DFT results

Formula  Space group  System  Theory  Remark  Result
α-quartz germanium oxide  No. 152  aluminum substituting for germanium, charge +1, spin 1, about C2 symmetry, nucleus: O with 1 Al at 1.68 Å and 1 Ge at 1.72 Å, 2.72 Å from the atom with the most spin, mean of 2 alike  HSE  -  isotropic ¹⁷O hyperfine constant A_iso -4.13 MHz; axial component of the ¹⁷O hyperfine tensor, (A∥ − A_iso)/2 -3.85 MHz; quadrupolar coupling constant χ of oxygen-17 -5.35 MHz; asymmetry parameter η 0.19; Voronoi spin population of the atom 0.073 electrons; s-orbital spin population in the atom's PAW sphere 0.002 electrons
Si3H8* → SiH3SiHSiH3* + H* on Cl-precovered Co/Si-terminated CoSi(100) (8.5 Cl/nm²)  -  surface cell area 1.17 nm²  RPBE//rev-vdW-DF2  the surface itself rearranges; it may split as it lands; the layer rearranges into a higher form than its reference, and a lower one may exist; the barrier may be too low, as DFT didn't follow the whole path; the reactant is unbound in this method, so this means little  forward barrier E_a,fwd, referenced to the adsorbed reactant 2.66 eV
amorphous GaZnO_x (Ga/Zn = 5/1)  -  O atom (bonded to 3 Ga; 2.96 Å from the defect) at an O vacancy holding one H (charge +1; as H on metal; the missing O was bonded to 2 Ga and 1 Zn; nearest metals Ga at 1.6 Å, Zn at 2.3 Å, Ga at 2.8 Å, Ga at 2.8 Å and Ga at 3.2 Å)  LAK on r²SCAN geometries  such values missed their lab check; a learned potential made the glass  C_Q(¹⁷O) 5.11 MHz
a-In–Ga–Zn–O with cation ratio In:Ga:Zn = 3:1:1  -  H atom (neighbours In at 1.83 Å (which has 5 O), In at 1.97 Å (4 O); nearest O at 2.79 and 2.79 Å) at an O vacancy holding one H (charge 0; as H on metal; the missing O was bonded to 3 In; nearest metals In at 2.0 Å, In at 2.1 Å, In at 2.1 Å, Ga at 3.5 Å and In at 3.8 Å)  HSE06 on r²SCAN geometries  a learned potential made the glass; it may ionize in a larger cell; this form is never the stable one in HSE06  s-orbital spin population in the atom's PAW sphere 0.023 electrons
gaseous CoCl2(NCMe)  -  name: (acetonitrile)dichlorocobalt  B2GP-PLYP-D3(BJ)//ωB97X-D3(BJ)  not checked against measurements; the ion may have a lower form  adiabatic electron affinity (optimised anion fragmented but still loosely held together) 2.26 eV
an extra Mo atom in amorphous Hf2Si2O5N2  -  charge +5, Fermi level at mid-gap, mean over cells' lowest sites  r²SCAN  not checked against measurements; a learned potential made the glass  solution energy referenced to bulk Mo 5.09 eV; E_sol vs. isolated Mo atom -0.53 eV
wurtzite AlN  P63mc  Sc on Al's site next to a vacancy of N, charge -1, spin 1, about Cs symmetry, nucleus: N with 4 Al at 1.90 to 1.93 Å, 2.95 Å from the atom with the most spin  r²SCAN on HSE06 geometries  -  quadrupolar coupling constant C_Q for nitrogen-14 0.36 MHz; Voronoi spin population of the atom 0.060 electrons
HZO (HfZrO4)  No. 2  tungsten substituting for hafnium, ordered alloy, at the chemical-potential limit that minimizes the defect formation energy, μ_W = 0 eV and μ_Hf = -5.11 eV referenced to the elements  r²SCAN with HSE06 band edges  not checked against measurements  formation energy at the VBM for charge state -3 16.19 eV